We ran r2SCAN+rVV10 on RbSbCl6 [C2/c, No. 15] and found that its calculated band gap is 2.5 eV.
When ThAg2Hg [Fm-3m] is calculated with GGA-PBEsol, the ΔE_f is -0.2 eV per atom.
We ran r2SCAN+rVV10 on Zr2SiAsPo2 [P-4m2] and found that its average volume per atom is 25 Å³/atom.
We ran HSE on strontium lead oxide (Sr2PbO4) [I4/mmm, No. 139] and found that its magnetization M is 0.0 Bohr magnetons per atom.